| formula | symmetry | theory | V/N [Å³/atom] |
|---|---|---|---|
| SnHgSe₂ | I-42d, #122 | GGA-PBEsol | 33 |